We ran ωB97X-D3(BJ) on gaseous N2O⁺ (doublet, cation of: nitrous oxide) and found that its minimum Hirshfeld charge on a single N atom is 0.32 e, its most positive Hirshfeld charge on a single N atom is 0.38 e, its net atomic charge of oxygen in the Hirshfeld scheme is 0.29 e, its lowest Hirshfeld spin population (Nα − Nβ) on one N atom is -0.01, its highest N Hirshfeld spin population is 0.37 and its Hirshfeld ρs(O) is 0.64.